First-principles data

* Ga_Si defect near the interface between amorphous SiO₂ and the amorphous InGaZnO₄ beneath it, 5.7 Å from interface 2 in a-SiO₂, coordinated by 4 O: DFT-HSE06 (remark: one site in one model; involves a charge at which the stack's own anions bond to each other; this method missed its lab check) transition level above valence band of amorphous InGaZnO4 (+1/-1) 1.19 eV, transition level below conduction band of amorphous InGaZnO4 (+1/-1) 1.43 eV, transition level above valence band of amorphous SiO2 (+1/-1) 1.97 eV, transition level below conduction band of amorphous SiO2 (+1/-1) 5.50 eV